Within rev-vdW-DF2, W substituting for Ti (6-fold site) in Ti2Ni (space group Fd-3m) (1 in 16) is found to have a density of states within about 0.4 eV of the Fermi level of 1.464 states/eV per atom. Within rMS-RPBEl, PtCu2Al (space group #123) is found to have a density of states within about 0.4 eV of the Fermi level of 0.362 states/eV per atom. Within r²SCAN, Co3Pt5 (space group Cmmm) (remark: doubtful) is found to have a density of states within about 0.4 eV of the Fermi level of 0.743 states/eV per atom and a spin polarisation near the Fermi level of -39.47 %. Within HSE03, Al substituting for Li in LiEuH3 (space group Pm-3m) (1 in 7) is found to have a density of states within about 0.4 eV of the Fermi level of 0.115 states/eV per atom, a spin polarisation near the Fermi level of 80.55 %, a net spin moment of the cell of 50.93 μB and a largest spin moment on one atom of 6.954 μB.